Computed values

DFT-HSE06 run on Cs₄Bi₂O₅ (space group C2/m, no. 12) finished: computed smallest valence-to-conduction band separation at the same k-point = 3.71 eV
DFT-r2SCAN run on Sc₇Zr₁₁HgB₃₄Bi (space group P3m1, no. 156) finished: flatness of the minimum-surface-energy crystal shape = 8.78, proportion of the equilibrium particle surface occupied by the dominant facet type = 82 %, weighted surface energy of the Wulff shape = 0.81 J/m^2
DFT-r2SCAN run on Gd₆Y₆Mg₃Al₁₀Si₆O₄₈ (space group R3̄, no. 148) finished: compression modulus = 164 GPa
DFT (LDA) run on Hf₁₂PbGe₄C₆Bi (space group P6̄, no. 174) finished: G-modulus = 97 GPa, E = 243 GPa
DFT-r2SCAN run on AgHgCdGaS4 (space group Pc) finished: formation energy from the elements = -0.57 eV/atom
DFT-HSE06 run on beta-manganese selenide finished: maximum local magnetic moment = 4.40 Bohr magnetons, magnetisation μ_0M = 0.00 T, magnetic energy difference ΔE = E_other − E_FM (lowest-energy other order) = -83 meV per magnetic atom
DFT-r2SCAN run on K₂NaInSb₂ (space group Ibam, no. 72) finished: net spin moment = 0.00 μ_B/atom
DFT-r2SCAN run on GaTi₄Ge₂AsO₁₆ (space group Pmma, no. 51) finished: net spin moment = 0.00 μ_B/atom
DFT-r2SCAN run on KAu₃Pb₆ (space group P2₁/m, no. 11) finished: formation energy from the elements = -0.17 eV/atom
r2SCAN+rVV10 run on Zr2O2SeS (space group P21) finished: G-modulus = 57 GPa, E = 150 GPa
DFT-r2SCAN run on Li₃Mg₁₃Al₁₃As₄Se₈S₂₀ (space group P4̄2m, no. 111) finished: G-modulus = 23 GPa, E = 61 GPa
DFT-r2SCAN run on Y₇BiN₇ (space group P4/mmm, no. 123) finished: net spin moment = 0.00 μ_B/atom